HSE06 predicts that MnAlCl5 (space group C2/c) has a theoretical Eg^dir of 5.34 eV.
HSE06 gives Mg₄Te₃S (space group Pmm2) a theoretical Eg^dir of 2.74 eV, a theoretical band gap including spin-orbit coupling of 2.55 eV and a theoretical spin-orbit-corrected direct band-gap energy of 2.55 eV.